Calculated properties

crystal, system, method, remark, core-level Zn 2p binding-energy shift (relative to its element's mean in the defect-free film) [eV]
amorphous InGaZnO4 of low density (5.24 g/cm³), "Zn atom (neighbours O at 1.89, 1.95, 1.97 and 2.03 Å; nearest metal Ga at 2.88 Å; 3.46 Å from the defect) at an O vacancy (charge +2; the missing O was bonded to 2 Ga and 1 Zn; nearest metals Ga at 2.2 Å, Zn at 2.3 Å, Ga at 2.6 Å, Zn at 3.0 Å and Ga at 3.3 Å)", LAK ΔSCF on r²SCAN geometries, "not checked against measurements; a learned potential made the glass; the structure isn't a minimum in HSE06; includes a lasting rearrangement of the glass; without the cell's charged background, about 0.2 eV higher per unit of positive charge", -0.39